Computed values

fluorite-type lutetium dihydride (-2% biaxial strain in the (001) plane) was studied in DFT-r2SCAN, where its DOS near E<sub>F</sub> (about ±0.2 eV) equals 0.180 states/eV per atom, its ⟨v<sub>F</sub>⟩ equals 7.708 10⁵ m/s, its strain energy equals 5.121 meV/atom and its average in-plane stress (tensile positive) equals -3.389 GPa.